* SnSi$_2$C$_2$ (No. 160): rev-vdW-DF2 calculated bandgap 0.0 eV
* Mn$_3$GeSn$_2$ (No. 191), collinear AFM, moments changing sign from one (0001) plane to the next: DFT-r2SCAN calculated bandgap 0.0 eV
* CoSc2O (R-3m), -3% uniaxial strain along [0001]: DFT-HSE06 calculated bandgap 0.0 eV
* Re$_2$Sc$_2$BC$_2$ (No. 1): HSE03 calculated bandgap 0.0 eV